With HSE06 hybrid DFT, we obtain for cubic CsPbBr3 (Pm-3m) (at 2 GPa) a theoretical smallest direct gap of 1.977 eV.

Calculations on CoTeO₄ (P2₁/c, monoclinic) with PBE+U yield a highest spin magnetic moment among all atomic sites of 2.720 Bohr magnetons.

Calculations on Tl₂CoGaF₇ (Imma, orthorhombic) with r2SCAN meta-GGA yield a magnetic moment per atom of 0.00 Bohr magnetons per atom.

With HSE06@PBE, we obtain for a nanosheet of HfSeO (biaxially strained in plane by +1%) a theoretical band gap Eg of 2.10 eV.